Calculated properties

Crystal, Symmetry, Case, Method, Remark, Work function Φ [eV]
(001) Pt2Cu surface, Cmcm, film thickness 3.9 Å, DFT-PBEsol, -, 5.55
(100) Nb8Ni surface, I4/mmm, film thickness 14.3 Å, HISS, -, 3.58
(001) europium(III) vanadate surface, I41/a, film thickness 11.3 Å, DFT-PBEsol, -, 6.80
(10-10) HfNb2C3 surface, P-3m1, film thickness 5.5 Å, DFT-r2SCAN, -, 4.30
Ni2Si, -, "(100) film, about 8 Å thick, with Pt for the outermost Ni", DFT-r2SCAN, -, 5.09
(010) Zr3CoBi surface, P21/m, film thickness 7.9 Å, r2SCAN+rVV10, -, 3.68
(001) BaIrP surface, Cmce, film thickness 11.5 Å, r2SCAN+rVV10, -, 4.01
(100) SrLa4Te5 surface, I4/mmm, film thickness 9.1 Å, BEEF-vdW, -, 3.03
V6Mo, C2/m, "(100) surface, 17.8 Å film", DFT (LDA), -, 4.32
(110) CrRh8 surface, I4/mmm, film thickness 11.3 Å, DFT-r2SCAN, -, 4.86
TiTaMoRh, F-43m, "(110) surface, 4.4 Å film", MGGAC, -, 4.46
Zr3Al2, P42/mnm, "(100) surface, 3.8 Å film", DFT-HSE06, -, 3.85
Zr3TiSe2Te6, P2/m, "isolated sheet, 1 layer thick", DFT (LDA), doubtful, 5.12
(110) ZrIrPdAl surface, F-43m, film thickness 6.7 Å, HLE17, -, 4.42
(11-20) Pd3Ge4 surface, R-3m, film thickness 5.9 Å, DFT (LDA), -, 4.81
(10-10) Sc3CoAl3Sn2 surface, P-62m, film thickness 18.0 Å, r2SCAN+rVV10, -, 3.98
(10-10) SrPtIn surface, P-62m, film thickness 6.6 Å, r2SCAN+SOC, -, 2.61
(010) YScGe2 surface, Pmc21, film thickness 16.7 Å, BLYP, -, 3.18
(100) Ca8Mg2In surface, Imm2, film thickness 8.2 Å, DFT-r2SCAN, -, 2.99
(111) K2VBr6 surface, Fm-3m, film thickness 11.7 Å, BEEF-vdW, -, 5.85
(110) Pd2InAl surface, P4/mmm, film thickness 17.3 Å, r2SCAN+SOC, -, 4.64
(010) Y7Pt2Se2 surface, Imm2, film thickness 7.5 Å, r2SCAN+SOC, -, 3.51
Ti2FeIn, -, "(110) film, about 8 Å thick (on the ordered crystal's own axes), with Al for the outermost In", DFT (LDA), -, 4.51
RuFeIr3, -, "(001) surface slab, thickness t ≈ 10 Å (ordered-cell indices), Pt substitution at the outermost Ir sites", DFT-r2SCAN, doubtful, 5.20